rhombohedral BiAsTe<sub>3</sub> (space group R3m, rhombohedral) (temperature: 300) was studied in Boltzmann equation in r2SCAN+rVV10, where its r2SCAN Boltzmann-equation mean phonon linewidth relative to frequency at 300 K equals 12.46 %.
monoclinic Tl<sub>3</sub>ZrSnSe<sub>4</sub>I (space group P2<sub>1</sub>, monoclinic) (temperature: 300) was studied in Boltzmann equation in r2SCAN+rVV10, where its r2SCAN Boltzmann-equation mean phonon linewidth relative to frequency at 300 K equals 9.61 %.
Ac2Ge2O7 (space group P21/c) (temperature: 300) was studied in Boltzmann equation in r2SCAN, where its r2SCAN Boltzmann-equation mean phonon linewidth relative to frequency at 300 K equals 2.27 % and its relative coherence contribution to the lattice thermal conductivity at 300 K (BTE, r2SCAN) equals 15.71 %.
K8Al2O7 (space group P21/c) (temperature: 300) was studied in Boltzmann equation in r2SCAN, where its r2SCAN Boltzmann-equation mean phonon linewidth relative to frequency at 300 K equals 8.32 %.